Relaxed structures from a DFT study of B substituting for Si at the Σ5 (210)[001] symmetric tilt grain boundary in diamond-cubic Si

They can include metastable forms and reference structures, such as a clean host or a free molecule. Learned potentials proposed many of the starting structures, and made any amorphous part.

A periodic cell (BSi143), relaxed in r2SCAN:
144
Lattice="8.1664 6.0868 0 -8.1664 6.0868 0 0 0 29.2771" pbc="T T T"
Si -2.723 2.879 -0.002
Si 2.72 2.879 0
Si -0.001 8.962 -0.001
Si -0.911 4.259 0.762
Si 4.532 4.259 0.764
Si 1.812 10.344 0.76
Si -7.691 6.142 1.109
Si -2.247 6.143 1.111
Si 3.195 6.144 1.11
Si 1.752 1.858 1.867
Si -0.969 7.944 1.874
Si 4.474 7.946 1.866
Si 0.375 3.622 2.587
Si -2.348 9.709 2.59
Si 3.099 9.709 2.587
Si -3.662 5.496 2.963
Si 1.78 5.495 2.963
Si 7.225 5.495 2.96
Si -5.022 7.299 3.657
Si 0.421 7.296 3.67
Si 5.866 7.299 3.655
Si -0.98 3.033 4.378
Si -3.703 9.12 4.385
Si 1.745 9.12 4.381
Si -2.338 4.897 4.849
Si 0.382 10.983 4.845
Si 3.1 4.896 4.851
Si -6.398 6.695 5.489
Si -0.95 6.689 5.513
Si 4.49 6.694 5.487
Si 0.407 2.418 6.167
Si -2.315 8.502 6.175
Si 3.133 8.505 6.17
Si -3.679 4.287 6.694
Si 1.755 4.286 6.698
Si -0.962 10.372 6.689
Si -5.058 6.087 7.337
Si 5.83 6.088 7.333
Si 0.382 6.081 7.378
Si -0.96 1.805 7.985
Si -3.683 7.889 7.995
Si 1.768 7.892 7.993
Si -2.307 3.675 8.513
Si 3.126 3.666 8.511
Si 0.41 9.756 8.505
Si -6.397 5.484 9.184
Si 4.489 5.482 9.177
Si -0.948 5.47 9.25
Si 0.381 1.193 9.828
Si 3.115 7.284 9.836
Si -2.355 7.273 9.853
Si -3.679 3.061 10.307
Si 1.747 3.057 10.306
Si -0.978 9.137 10.29
Si -5.017 4.875 11.011
Si 5.862 4.868 11.001
Si 0.415 4.844 11.111
Si -3.667 6.67 11.75
Si 1.796 6.68 11.716
Si 7.218 6.672 11.703
Si -2.301 2.493 12.089
Si 3.047 2.454 12.135
Si 0.38 8.557 12.082
Si 4.461 4.222 12.778
Si 1.755 10.333 12.798
Si -0.84 4.109 13.011
Si -7.681 6.065 13.539
Si 3.238 6.056 13.549
Si -2.201 5.964 13.558
Si 1.621 1.985 13.939
Si -0.923 7.896 13.887
Si 4.597 7.928 13.912
B -0.001 3.177 14.639
Si -2.744 9.28 14.639
Si 2.741 9.281 14.638
Si -1.625 1.986 15.338
Si -4.601 7.929 15.365
Si 0.92 7.897 15.389
Si 2.2 5.965 15.718
Si -3.24 6.057 15.726
Si 7.679 6.066 15.734
Si 0.838 4.111 16.266
Si -4.464 4.224 16.499
Si -1.757 10.334 16.478
Si -3.048 2.458 17.143
Si 2.299 2.496 17.187
Si -0.381 8.56 17.195
Si 3.665 6.673 17.527
Si -7.222 6.675 17.573
Si -1.799 6.682 17.56
Si -0.417 4.848 18.165
Si -5.864 4.872 18.274
Si 5.015 4.879 18.264
Si -1.75 3.06 18.971
Si 3.676 3.064 18.97
Si 0.976 9.14 18.987
Si -0.384 1.198 19.448
Si -3.117 7.289 19.44
Si 2.353 7.278 19.423
Si 0.944 5.473 20.027
Si -4.492 5.485 20.099
Si 6.394 5.487 20.092
Si -3.128 3.672 20.765
Si 2.304 3.681 20.763
Si -0.412 9.761 20.771
Si 0.958 1.809 21.291
Si -1.771 7.895 21.284
Si 3.681 7.892 21.281
Si -5.833 6.094 21.943
Si -0.385 6.086 21.898
Si 5.055 6.093 21.939
Si -1.758 4.289 22.579
Si 3.677 4.29 22.582
Si 0.959 10.375 22.588
Si -0.41 2.423 23.109
Si -3.136 8.51 23.105
Si 2.312 8.507 23.101
Si -4.492 6.697 23.789
Si 0.948 6.692 23.764
Si 6.396 6.697 23.787
Si -3.103 4.9 24.425
Si 2.335 4.902 24.426
Si -0.385 10.987 24.43
Si 0.978 3.036 24.897
Si -1.747 9.122 24.895
Si 3.701 9.122 24.891
Si -5.869 7.302 25.62
Si -0.424 7.299 25.605
Si 5.02 7.302 25.618
Si -7.227 5.496 26.315
Si -1.782 5.496 26.312
Si 3.66 5.497 26.312
Si -0.378 3.624 26.688
Si -3.102 9.711 26.688
Si 2.345 9.711 26.685
Si -1.753 1.859 27.408
Si -4.475 7.947 27.409
Si 0.968 7.945 27.401
Si -3.197 6.145 28.165
Si 2.245 6.145 28.164
Si 7.689 6.143 28.166
Si -4.534 4.26 28.511
Si 0.909 4.26 28.513
Si -1.814 10.345 28.515

A periodic cell (BSi143), relaxed in r2SCAN:
144
Lattice="8.1664 6.0868 0 -8.1664 6.0868 0 0 0 29.2771" pbc="T T T"
Si -2.716 2.882 -0.003
Si 2.728 2.88 -0.001
Si 0.006 8.967 -0.001
Si -0.905 4.264 0.761
Si 4.541 4.26 0.764
Si 1.818 10.35 0.76
Si -7.685 6.147 1.11
Si -2.242 6.148 1.11
Si 3.203 6.146 1.11
Si 1.759 1.864 1.871
Si -0.964 7.95 1.87
Si 4.479 7.951 1.867
Si 0.381 3.628 2.587
Si -2.341 9.712 2.595
Si 3.103 9.715 2.587
Si -3.659 5.503 2.963
Si 1.786 5.501 2.965
Si 7.23 5.501 2.963
Si -5.017 7.306 3.664
Si 0.424 7.306 3.663
Si 5.871 7.306 3.657
Si -0.976 3.043 4.38
Si -3.692 9.125 4.395
Si 1.747 9.129 4.38
Si -2.337 4.907 4.849
Si 3.11 4.903 4.85
Si 0.386 10.991 4.85
Si -6.395 6.703 5.498
Si -0.952 6.705 5.5
Si 4.495 6.704 5.49
Si 0.41 2.429 6.169
Si -2.312 8.512 6.199
Si 3.135 8.516 6.168
Si -3.681 4.298 6.695
Si 1.764 4.295 6.696
Si -0.951 10.384 6.704
Si -5.057 6.099 7.35
Si 0.388 6.096 7.345
Si 5.834 6.1 7.339
Si -0.959 1.82 7.989
Si -3.684 7.894 8.029
Si 1.765 7.904 7.986
Si -2.312 3.688 8.513
Si 3.12 3.68 8.524
Si 0.424 9.774 8.524
Si -6.373 5.5 9.218
Si -0.941 5.495 9.202
Si 4.491 5.495 9.183
Si 0.387 1.207 9.831
Si 3.105 7.29 9.827
Si -2.352 7.265 9.889
Si -3.703 3.07 10.3
Si 1.747 3.062 10.329
Si -0.982 9.148 10.294
Si 5.874 4.903 11.01
Si -4.986 4.904 11.058
Si 0.382 4.873 11.071
Si 1.77 6.682 11.694
Si 7.217 6.733 11.713
Si -3.514 6.609 11.89
Si 3.159 2.409 12.067
Si -2.331 2.555 12.097
Si 0.326 8.523 12.103
Si 4.481 4.218 12.777
Si 1.723 10.298 12.784
Si -1.121 4.457 12.875
Si -7.683 6.05 13.529
Si 3.202 6.022 13.523
B -2.234 6.062 13.507
Si -1.04 7.714 13.83
Si 1.79 1.871 13.859
Si 4.521 7.914 13.867
Si -0.041 3.265 14.599
Si -2.715 9.257 14.621
Si 2.679 9.254 14.637
Si 0.846 7.848 15.334
Si -1.811 1.837 15.38
Si -4.536 7.89 15.364
Si -3.121 6.016 15.456
Si 2.24 6.018 15.734
Si 7.686 6.038 15.731
Si -4.432 4.267 16.409
Si 0.977 4.199 16.484
Si -1.742 10.3 16.469
Si 2.36 2.44 17.194
Si -3.106 2.485 17.188
Si -0.379 8.525 17.178
Si -1.814 6.649 17.466
Si -7.224 6.67 17.573
Si 3.668 6.682 17.563
Si -5.831 4.877 18.222
Si -0.426 4.885 18.243
Si 5.031 4.874 18.25
Si 1 9.138 18.947
Si 3.711 3.047 18.977
Si -1.74 3.058 18.976
Si -0.379 1.193 19.448
Si -3.088 7.263 19.398
Si 2.349 7.277 19.445
Si -4.484 5.481 20.075
Si 0.952 5.482 20.079
Si 6.403 5.477 20.085
Si -0.388 9.756 20.743
Si -3.123 3.674 20.764
Si 2.319 3.672 20.758
Si 0.968 1.804 21.288
Si -1.748 7.884 21.254
Si 3.692 7.89 21.288
Si -5.821 6.088 21.926
Si -0.378 6.09 21.931
Si 5.066 6.087 21.934
Si -1.753 4.286 22.583
Si 3.69 4.283 22.579
Si 0.97 10.369 22.573
Si -0.401 2.421 23.106
Si -3.118 8.504 23.083
Si 2.323 8.507 23.105
Si -4.48 6.695 23.776
Si 0.961 6.694 23.782
Si 6.406 6.693 23.783
Si -3.097 4.899 24.426
Si 2.347 4.897 24.425
Si -0.374 10.983 24.42
Si 0.986 3.034 24.895
Si -1.737 9.118 24.884
Si 3.709 9.121 24.895
Si -5.857 7.301 25.611
Si -0.415 7.301 25.614
Si 5.03 7.301 25.615
Si -7.218 5.495 26.307
Si -1.774 5.496 26.312
Si 3.67 5.495 26.311
Si -0.37 3.624 26.687
Si -3.091 9.71 26.681
Si 2.352 9.711 26.686
Si -1.745 1.86 27.407
Si -4.468 7.947 27.405
Si 0.976 7.947 27.407
Si -3.191 6.146 28.163
Si 2.254 6.145 28.163
Si 7.698 6.144 28.162
Si -4.528 4.262 28.511
Si 0.916 4.261 28.513
Si -1.806 10.346 28.511

A periodic cell (BSi143), relaxed in r2SCAN:
144
Lattice="8.1664 6.0868 0 -8.1664 6.0868 0 0 0 29.2771" pbc="T T T"
Si -2.724 2.882 0.008
Si 2.721 2.879 0.01
Si -0.002 8.967 0.011
Si -0.911 4.263 0.77
Si 4.533 4.258 0.779
Si 1.811 10.349 0.77
Si -7.692 6.145 1.122
Si -2.248 6.147 1.119
Si 3.197 6.144 1.121
Si 1.752 1.862 1.881
Si 4.473 7.949 1.876
Si -0.973 7.95 1.882
Si 0.374 3.626 2.596
Si -2.351 9.71 2.612
Si 3.097 9.714 2.596
Si -3.665 5.502 2.97
Si 1.779 5.499 2.973
Si 7.223 5.498 2.974
Si -5.021 7.305 3.673
Si 0.42 7.303 3.671
Si 5.864 7.304 3.666
Si -0.982 3.041 4.388
Si -3.702 9.124 4.417
Si 1.742 9.127 4.388
Si -2.343 4.904 4.855
Si 3.095 4.903 4.865
Si 0.38 10.989 4.86
Si -6.399 6.699 5.503
Si -0.957 6.702 5.505
Si 4.487 6.701 5.498
Si 0.406 2.426 6.175
Si -2.314 8.502 6.216
Si 3.128 8.515 6.176
Si -3.686 4.297 6.701
Si 1.748 4.298 6.713
Si -0.953 10.378 6.713
Si 5.83 6.095 7.343
Si -5.067 6.097 7.357
Si 0.361 6.1 7.368
Si -0.961 1.811 7.991
Si 1.755 7.9 7.991
Si -3.669 7.875 8.053
Si -2.311 3.679 8.514
Si 3.132 3.671 8.514
Si 0.406 9.758 8.542
Si -6.361 5.478 9.235
Si -0.984 5.505 9.224
Si 4.488 5.501 9.189
Si 0.397 1.193 9.819
Si 3.107 7.316 9.833
Si -2.471 7.211 10.011
Si 1.8 3.018 10.325
Si -3.716 3.122 10.302
Si -1.023 9.093 10.291
Si 0.44 4.848 11.006
Si 5.873 4.87 11.004
Si -4.87 5.076 11.069
B -3.663 6.679 11.648
Si 1.77 6.684 11.692
Si 7.238 6.675 11.695
Si -2.337 2.467 12.049
Si -4.909 8.331 11.992
Si 0.398 8.595 12.055
Si 4.454 4.157 12.737
Si 1.818 10.355 12.745
Si -1.022 4.284 12.758
Si -2.402 6.123 13.273
Si -7.663 6.033 13.536
Si 3.2 5.986 13.506
Si 1.833 1.847 13.812
Si -0.941 7.896 13.828
Si 4.536 7.879 13.858
Si -0.005 3.232 14.586
Si -2.724 9.295 14.625
Si 2.712 9.264 14.611
Si -1.798 1.827 15.372
Si -4.55 7.923 15.377
Si 0.887 7.882 15.356
Si -3.206 6.03 15.609
Si 2.244 6.017 15.725
Si 7.699 6.031 15.737
Si -4.466 4.233 16.45
Si 0.964 4.214 16.476
Si -1.748 10.314 16.484
Si -3.094 2.472 17.188
Si 2.34 2.46 17.204
Si -0.38 8.537 17.186
Si -1.805 6.666 17.514
Si -7.224 6.672 17.582
Si 3.665 6.68 17.566
Si -5.856 4.868 18.252
Si -0.433 4.88 18.251
Si 5.024 4.877 18.267
Si -1.744 3.053 18.984
Si 3.7 3.054 18.988
Si 0.98 9.134 18.974
Si -3.103 7.271 19.426
Si -0.382 1.192 19.459
Si 2.343 7.277 19.45
Si -4.49 5.478 20.09
Si 0.947 5.481 20.087
Si 6.397 5.48 20.101
Si -3.129 3.67 20.773
Si 2.311 3.673 20.773
Si -0.405 9.755 20.766
Si 0.962 1.803 21.3
Si -1.762 7.885 21.28
Si 3.684 7.889 21.297
Si -5.828 6.087 21.94
Si -0.386 6.089 21.94
Si 5.059 6.088 21.947
Si -1.759 4.284 22.592
Si 3.682 4.284 22.593
Si 0.963 10.369 22.589
Si -0.407 2.419 23.117
Si -3.13 8.504 23.105
Si 2.315 8.505 23.115
Si -4.49 6.692 23.791
Si 0.953 6.693 23.792
Si 6.398 6.693 23.796
Si -3.104 4.898 24.436
Si 2.339 4.898 24.437
Si -0.382 10.983 24.434
Si 0.98 3.033 24.907
Si -1.744 9.119 24.901
Si 3.702 9.12 24.905
Si -5.866 7.3 25.625
Si -0.422 7.3 25.625
Si 5.022 7.3 25.628
Si -7.226 5.494 26.322
Si -1.781 5.495 26.322
Si 3.663 5.496 26.323
Si -0.377 3.624 26.697
Si -3.099 9.711 26.695
Si 2.344 9.71 26.696
Si -1.752 1.86 27.418
Si -4.475 7.947 27.417
Si 0.968 7.947 27.419
Si -3.197 6.146 28.173
Si 2.247 6.144 28.175
Si 7.69 6.144 28.176
Si -4.535 4.262 28.521
Si 0.91 4.26 28.523
Si -1.814 10.346 28.525

A periodic cell (BSi143), relaxed in r2SCAN:
144
Lattice="8.1664 6.0868 0 -8.1664 6.0868 0 0 0 29.2771" pbc="T T T"
Si -2.72 2.878 0.008
Si 2.723 2.879 0.005
Si 0 8.967 0.006
Si -0.907 4.26 0.772
Si 4.535 4.26 0.768
Si 1.813 10.348 0.766
Si -7.691 6.145 1.114
Si -2.245 6.144 1.115
Si 3.198 6.141 1.128
Si 1.752 1.861 1.874
Si -0.97 7.947 1.877
Si 4.475 7.947 1.877
Si 0.378 3.623 2.6
Si -2.348 9.711 2.595
Si 3.098 9.711 2.592
Si -3.664 5.499 2.965
Si 1.785 5.493 2.989
Si 7.224 5.498 2.964
Si -5.023 7.302 3.662
Si 0.422 7.3 3.667
Si 5.865 7.3 3.667
Si -0.98 3.035 4.39
Si -3.705 9.124 4.389
Si 1.742 9.124 4.383
Si -2.342 4.9 4.849
Si 0.381 10.988 4.847
Si 3.101 4.894 4.889
Si -6.399 6.699 5.495
Si -0.955 6.697 5.499
Si 4.496 6.699 5.507
Si 0.406 2.421 6.181
Si -2.318 8.507 6.173
Si 3.129 8.509 6.171
Si -3.687 4.292 6.693
Si 1.756 4.276 6.747
Si -0.967 10.379 6.688
Si -5.061 6.095 7.343
Si 0.371 6.088 7.355
Si 5.838 6.097 7.357
Si -0.941 1.814 8.016
Si -3.681 7.899 7.996
Si 1.754 7.894 7.986
Si -2.312 3.675 8.505
Si 0.402 9.761 8.499
Si 3.108 3.645 8.586
Si -6.409 5.486 9.185
Si -0.957 5.478 9.214
Si 4.485 5.479 9.188
Si 3.1 7.29 9.827
Si 0.409 1.21 9.866
Si -2.374 7.277 9.862
Si -3.71 3.084 10.289
Si -1 9.145 10.273
Si 1.886 2.972 10.507
Si 0.455 4.825 11.008
Si 5.807 4.835 11.039
Si -5.014 4.932 11.011
Si 7.207 6.643 11.704
Si 1.769 6.67 11.697
Si -3.834 6.886 11.72
B 3.084 2.448 12.066
Si -2.343 2.458 12.055
Si 0.368 8.556 12.053
Si 4.293 4.011 12.679
Si -1.008 4.263 12.762
Si 1.754 10.316 12.767
Si 3.209 5.949 13.498
Si -7.626 6.086 13.513
Si -2.324 6.077 13.474
Si 1.938 1.899 13.672
Si -0.93 7.912 13.862
Si 4.539 7.851 13.859
Si 0.044 3.197 14.559
Si -2.752 9.294 14.593
Si 2.728 9.255 14.612
Si -1.78 1.827 15.36
Si -4.553 7.915 15.36
Si 0.904 7.891 15.373
Si -3.213 6.038 15.715
Si 2.244 6.011 15.716
Si 7.726 6.041 15.718
Si -1.75 10.324 16.442
Si -4.47 4.216 16.468
Si 0.96 4.208 16.463
Si -3.082 2.461 17.182
Si 2.342 2.458 17.19
Si -0.387 8.552 17.185
Si -7.22 6.672 17.581
Si -1.791 6.674 17.562
Si 3.666 6.675 17.558
Si 5.034 4.877 18.248
Si -5.859 4.865 18.261
Si -0.424 4.872 18.253
Si -1.742 3.05 18.984
Si 3.706 3.054 18.973
Si 0.973 9.137 18.978
Si -3.103 7.277 19.45
Si 2.343 7.278 19.442
Si -0.378 1.19 19.457
Si -4.489 5.477 20.095
Si 0.955 5.478 20.086
Si 6.398 5.479 20.093
Si -3.127 3.669 20.773
Si 2.321 3.671 20.766
Si -0.407 9.757 20.771
Si 0.967 1.804 21.297
Si -1.759 7.888 21.294
Si 3.683 7.889 21.292
Si -5.827 6.087 21.943
Si -0.381 6.087 21.938
Si 5.059 6.088 21.941
Si -1.756 4.283 22.59
Si 3.687 4.283 22.59
Si 0.964 10.37 22.59
Si -0.403 2.419 23.115
Si -3.127 8.505 23.113
Si 2.316 8.505 23.112
Si -4.487 6.692 23.792
Si 0.957 6.692 23.79
Si 6.401 6.693 23.791
Si -3.101 4.897 24.434
Si 2.343 4.897 24.436
Si -0.38 10.984 24.434
Si 0.983 3.032 24.905
Si -1.74 9.119 24.904
Si 3.704 9.119 24.902
Si -5.863 7.299 25.624
Si -0.418 7.3 25.624
Si 5.024 7.3 25.624
Si -7.222 5.494 26.319
Si -1.778 5.495 26.319
Si 3.665 5.495 26.323
Si -0.375 3.624 26.695
Si -3.097 9.71 26.694
Si 2.348 9.709 26.694
Si -1.75 1.86 27.415
Si -4.471 7.945 27.415
Si 0.973 7.945 27.416
Si -3.194 6.144 28.17
Si 2.249 6.144 28.178
Si 7.693 6.144 28.169
Si -4.531 4.259 28.519
Si 0.911 4.259 28.521
Si -1.81 10.347 28.519

A periodic cell (BSi143), relaxed in r2SCAN:
144
Lattice="8.1664 6.0868 0 -8.1664 6.0868 0 0 0 29.2771" pbc="T T T"
Si -2.725 2.882 0.005
Si 2.718 2.882 0.005
Si -0.002 8.965 0.011
Si -0.913 4.263 0.767
Si 4.53 4.263 0.769
Si 1.811 10.349 0.771
Si -7.694 6.146 1.116
Si -2.249 6.147 1.12
Si 3.192 6.148 1.118
Si 1.749 1.863 1.874
Si -0.973 7.947 1.884
Si 4.471 7.95 1.874
Si 0.373 3.627 2.594
Si -2.351 9.713 2.595
Si 3.097 9.713 2.599
Si -3.664 5.501 2.973
Si 1.774 5.502 2.973
Si 7.221 5.5 2.967
Si -5.026 7.305 3.664
Si 0.412 7.3 3.685
Si 5.862 7.305 3.664
Si -0.984 3.041 4.386
Si -3.706 9.127 4.388
Si 1.739 9.124 4.391
Si -2.342 4.905 4.862
Si 3.099 4.903 4.856
Si 0.377 10.989 4.853
Si -6.405 6.703 5.495
Si -0.957 6.697 5.533
Si 4.486 6.701 5.495
Si 0.402 2.427 6.176
Si -2.329 8.514 6.186
Si 3.125 8.51 6.182
Si -3.689 4.292 6.701
Si 1.755 4.295 6.702
Si -0.968 10.379 6.697
Si -5.066 6.098 7.342
Si 5.824 6.097 7.344
Si 0.384 6.083 7.393
Si -0.969 1.818 7.994
Si -3.703 7.907 8.007
Si 1.771 7.896 8.013
Si -2.328 3.682 8.525
Si 3.097 3.686 8.539
Si 0.406 9.763 8.512
Si -6.404 5.493 9.186
Si 4.483 5.49 9.189
Si -0.94 5.459 9.26
Si 0.378 1.206 9.836
Si -2.34 7.278 9.83
Si 3.102 7.275 9.871
Si -3.669 3.054 10.346
Si 1.698 3.091 10.335
Si -0.983 9.157 10.298
Si -5.015 4.882 11.003
Si 5.871 4.913 11.015
Si 0.262 4.796 11.229
Si -3.613 6.643 11.724
Si 1.732 6.625 11.716
Si 7.199 6.754 11.715
Si 3.124 2.442 12.053
Si -2.212 2.68 12.143
Si 0.381 8.549 12.077
B -0.982 4.22 12.785
Si 4.478 4.225 12.777
Si 1.748 10.329 12.781
Si -2.085 5.829 13.456
Si -7.693 6.061 13.518
Si 3.227 6.06 13.521
Si 1.778 1.881 13.849
Si 4.559 7.959 13.842
Si -0.915 7.834 13.864
Si -0.096 3.326 14.426
Si -2.716 9.245 14.615
Si 2.723 9.295 14.634
Si -1.793 1.877 15.363
Si -4.54 7.876 15.352
Si 0.914 7.909 15.38
Si -3.166 5.992 15.659
Si 2.256 6.032 15.728
Si 7.678 6.056 15.723
Si 0.93 4.215 16.381
Si -4.467 4.233 16.49
Si -1.752 10.312 16.464
Si -3.092 2.468 17.193
Si 2.325 2.467 17.154
Si -0.38 8.55 17.195
Si -1.796 6.671 17.544
Si -7.235 6.681 17.568
Si 3.668 6.68 17.572
Si -0.411 4.874 18.223
Si -5.869 4.882 18.266
Si 5.021 4.87 18.256
Si -1.74 3.065 18.981
Si 3.677 3.055 18.959
Si 0.977 9.142 18.984
Si -3.115 7.283 19.43
Si -0.386 1.197 19.452
Si 2.344 7.282 19.451
Si -4.495 5.486 20.097
Si 0.948 5.481 20.074
Si 6.394 5.481 20.09
Si -3.129 3.678 20.77
Si 2.309 3.674 20.762
Si -0.41 9.76 20.771
Si 0.958 1.807 21.295
Si -1.77 7.893 21.281
Si 3.685 7.895 21.295
Si -5.833 6.093 21.945
Si -0.39 6.091 21.927
Si 5.057 6.09 21.939
Si -1.762 4.289 22.59
Si 3.68 4.286 22.583
Si 0.96 10.373 22.591
Si -0.411 2.423 23.113
Si -3.133 8.508 23.107
Si 2.314 8.509 23.112
Si -4.492 6.697 23.792
Si 0.95 6.695 23.782
Si 6.396 6.695 23.79
Si -3.106 4.901 24.435
Si 2.336 4.9 24.429
Si -0.385 10.986 24.434
Si 0.977 3.035 24.902
Si -1.746 9.121 24.899
Si 3.7 9.123 24.904
Si -5.868 7.303 25.624
Si -0.424 7.302 25.62
Si 5.02 7.302 25.622
Si -7.227 5.497 26.32
Si -1.783 5.498 26.32
Si 3.661 5.497 26.317
Si -0.38 3.625 26.694
Si -3.101 9.712 26.693
Si 2.343 9.713 26.695
Si -1.754 1.86 27.414
Si -4.476 7.948 27.415
Si 0.967 7.948 27.415
Si -3.199 6.147 28.173
Si 2.245 6.146 28.17
Si 7.689 6.144 28.171
Si -4.536 4.263 28.521
Si 0.908 4.262 28.519
Si -1.814 10.346 28.521

A periodic cell (BSi143), relaxed in r2SCAN:
144
Lattice="8.1664 6.0868 0 -8.1664 6.0868 0 0 0 29.2771" pbc="T T T"
Si -2.734 2.879 -0.002
Si 2.711 2.879 -0.002
Si -0.922 4.26 0.76
Si 4.523 4.26 0.76
Si 1.8 10.347 0.757
Si -7.703 6.144 1.108
Si -2.258 6.145 1.106
Si 3.185 6.143 1.112
Si 1.74 1.86 1.865
Si -0.982 7.947 1.864
Si 4.462 7.947 1.867
Si 0.364 3.623 2.586
Si -2.359 9.71 2.587
Si 3.085 9.711 2.583
Si -3.676 5.498 2.955
Si 1.768 5.494 2.967
Si 7.212 5.498 2.958
Si -5.034 7.301 3.654
Si 0.408 7.301 3.654
Si 5.853 7.3 3.658
Si -0.991 3.036 4.378
Si -3.716 9.123 4.379
Si 1.728 9.124 4.374
Si -2.354 4.899 4.839
Si 0.368 10.987 4.842
Si 3.086 4.893 4.861
Si -6.411 6.698 5.485
Si -0.968 6.697 5.486
Si 4.473 6.695 5.489
Si 0.397 2.421 6.168
Si -2.329 8.507 6.168
Si 3.114 8.509 6.162
Si -3.7 4.291 6.681
Si 1.748 4.284 6.72
Si -0.978 10.377 6.685
Si -5.073 6.092 7.334
Si 0.364 6.092 7.339
Si 5.809 6.089 7.338
Si -0.977 1.804 7.978
Si -3.698 7.896 7.988
Si 1.743 7.897 7.979
Si -2.325 3.676 8.493
Si 0.391 9.765 8.502
Si 3.116 3.661 8.551
Si -6.411 5.49 9.182
Si -0.978 5.494 9.187
Si 4.484 5.485 9.198
Si 0.356 1.195 9.827
Si -2.374 7.288 9.844
Si 3.086 7.284 9.822
Si -3.707 3.054 10.276
Si -1 9.151 10.287
Si 1.738 3.031 10.353
Si -5.025 4.872 11.005
Si 0.409 4.881 11.003
Si 5.85 4.874 11.04
Si -3.703 6.692 11.729
Si 1.76 6.704 11.706
Si 7.254 6.671 11.742
Si -2.337 2.46 12.051
Si 0.355 8.596 12.086
Si 2.931 2.38 12.265
Si -0.935 4.19 12.8
Si 4.405 4.175 12.773
Si 1.739 10.376 12.799
Si -2.245 5.993 13.536
Si 3.2 6.029 13.528
Si -7.504 6.249 13.566
B 1.817 1.829 13.873
Si -0.953 7.91 13.879
Si 4.549 7.907 13.875
Si 0.211 3.057 14.517
Si -2.811 9.249 14.643
Si 2.716 9.283 14.626
Si -4.746 7.884 15.231
Si -1.747 1.838 15.357
Si 0.892 7.905 15.383
Si 2.229 6.018 15.73
Si 7.715 6.019 15.707
Si -3.296 6.075 15.7
Si 0.954 4.188 16.442
Si -4.477 4.218 16.485
Si -1.766 10.307 16.454
Si 2.334 2.445 17.174
Si -3.071 2.464 17.17
Si -0.4 8.548 17.199
Si -1.832 6.682 17.543
Si -7.245 6.669 17.579
Si 3.666 6.684 17.555
Si -0.451 4.871 18.213
Si -5.877 4.868 18.267
Si 5.022 4.876 18.251
Si 3.695 3.047 18.957
Si -1.751 3.051 18.982
Si 0.964 9.136 18.985
Si -3.115 7.278 19.449
Si 2.337 7.279 19.437
Si -0.391 1.189 19.457
Si -4.503 5.479 20.095
Si 0.934 5.479 20.054
Si 6.384 5.48 20.093
Si 2.301 3.672 20.743
Si -3.14 3.671 20.767
Si -0.42 9.758 20.772
Si 0.954 1.805 21.293
Si -1.771 7.888 21.291
Si 3.672 7.89 21.289
Si -5.84 6.09 21.941
Si -0.391 6.085 21.921
Si 5.045 6.088 21.938
Si -1.767 4.285 22.582
Si 3.666 4.283 22.573
Si 0.952 10.372 22.588
Si -0.417 2.421 23.108
Si -3.144 8.508 23.104
Si 2.304 8.506 23.106
Si -4.5 6.694 23.788
Si 0.943 6.691 23.776
Si 6.388 6.694 23.785
Si -3.113 4.899 24.426
Si 2.328 4.896 24.423
Si -0.394 10.985 24.43
Si 0.969 3.033 24.898
Si -1.756 9.121 24.894
Si 3.693 9.121 24.894
Si -5.878 7.3 25.619
Si -0.433 7.299 25.61
Si 5.012 7.301 25.617
Si -7.236 5.495 26.314
Si -1.79 5.495 26.311
Si 3.652 5.495 26.31
Si -0.388 3.624 26.688
Si -3.111 9.71 26.686
Si 2.335 9.71 26.685
Si -1.763 1.859 27.407
Si -4.485 7.946 27.407
Si 0.959 7.945 27.403
Si -3.208 6.144 28.161
Si 2.236 6.144 28.164
Si 7.68 6.144 28.164
Si -4.544 4.26 28.511
Si 0.899 4.26 28.513
Si -1.824 10.347 28.511
Si -0.013 8.966 29.271
